Computed values

According to r2SCAN meta-GGA, the (100) facet of Co4Mn2SiAs [#11] has a surface energy per unit area of 1.3 J m-2.
At the r2SCAN meta-GGA level, PdLi15Te8 [#132] shows a shear modulus G of 16 GPa and an E-modulus of 40 GPa.
At the r²SCAN+rVV10 level, CrMn2SbS6 [#8] shows a V/N of 20 Å³ per atom.
According to r2SCAN meta-GGA, MoAl2O6 [#60] has a calculated minimum direct band gap of 2.19 eV.
At the r²SCAN+rVV10 level, rock salt MgTe shows a shear modulus G of 35 GPa and an E-modulus of 86 GPa.
At the r²SCAN+U level, Fe3Cs5O6 [#19] shows an incompressibility of 27 GPa.
According to r2SCAN meta-GGA, ReMgF6 [#148] has a formation energy of -2.9 eV per atom.
According to r²SCAN+rVV10, NbZrAg3S5 [#9] has a density of 5.61 g/cm3, a ΔE vs. competing phases of 21 meV per atom, an atomization energy per atom of 4.70 eV per atom and a DOS at EF of 0.12 per eV per atom.
According to r2SCAN meta-GGA, CsBiBr2 [P4/mmm] has an incompressibility of 24 GPa.
At the HSE06 hybrid DFT level, BiAlB2O6 [#5] shows a calculated band gap Eg of 5.5 eV.
According to r2SCAN meta-GGA, InY3N4 [#10] has a formation energy of -1.4 eV per atom.
At the r²SCAN+rVV10 level, Co2NbAs3 [#12] shows a maximum local moment m_max of 0.81 μB, a magnetization of 0.00 T and a magnitude of the spin polarization at the Fermi level of 0.00 %.
According to r²SCAN+U, VTiCa2O6 [#14] has a formation energy of -3.2 eV per atom.
At the r2SCAN meta-GGA level, TiGeRuO6 [#102] shows a formation energy of -2.1 eV per atom.
At the r²SCAN+rVV10 level, Hg3Cd2Te5 [C2] shows a density of 7.01 g/cm3, a ΔE vs. competing phases of 5 meV per atom and an atomization energy per atom of 2.04 eV per atom.
At the r²SCAN+U level, FeCuLu2O5 [#160] shows a net magnetic moment μ of 0.0 μ_B/atom.
According to a learned potential, on a structure that the potential relaxed and DFT didn't, Cu5Ti6Te [#35] has a volume of the MLFF-optimized structure without DFT optimization of 15.33 Å³ per atom, an E_f (MLIP energy and geometry, not DFT-relaxed) of -0.080 eV per atom and a MLIP energy above competing phases (MLIP-relaxed structure, no DFT relaxation) of 150 meV per atom.
According to r²SCAN+rVV10, P2O2Te [#15] has a formation energy of -1.0 eV per atom.
According to r2SCAN meta-GGA, Mg3La2Ge3 [#187] (treated as non-magnetic) has a V/N of 26 Å³ per atom.
At the optB86b-vdW level, AuTlSe [#62] shows a V/N of 27 Å³ per atom.
According to r²SCAN+U, Fe2SiO8P [#51] has an incompressibility of 106 GPa.
According to HSE06 hybrid DFT, Mn7F12 [#148] has a net magnetic moment μ of 0.0 μ_B/atom.
At the HSE06 hybrid DFT level, Ba2V3PF24 [#160] shows a formation energy of -3.1 eV per atom.
At the r2SCAN meta-GGA level, GaRh4CoFe6 [#47] shows a V/N of 13 Å³ per atom.
At the r2SCAN meta-GGA level, ReMnB4 [P-6m2] shows a formation energy of -0.3 eV per atom.
At the a learned potential, at 300 K with vibrations, on a structure that the potential relaxed and DFT didn't level, TiMgO2 [#194] shows a finite-temperature volume V at 300 K (MLIP, vibrations included) of 9.39 Å³ per atom.
At the HSE06 hybrid DFT level, TeS2 [#5] shows a calculated band gap Eg of 1.9 eV.
At the r2SCAN meta-GGA level, ZrPbS3 [#62] shows a calculated minimum direct band gap of 1.59 eV.
At the r2SCAN meta-GGA level, hexagonal TiB2 shows an incompressibility of 261 GPa. In experiments on it, the bulk modulus is 244 GPa.
According to r2SCAN meta-GGA, the (2-1-12) facet of PdNi2Co15 [#162] has a surface energy per unit area of 2.2 J m-2.
At the r2SCAN meta-GGA level, Ti2RhCu2Ge2Si2 [P4/nmm] shows a formation energy of -0.5 eV per atom.
At the r2SCAN meta-GGA level, D019 PtCo3 [#194] shows an incompressibility of 230 GPa.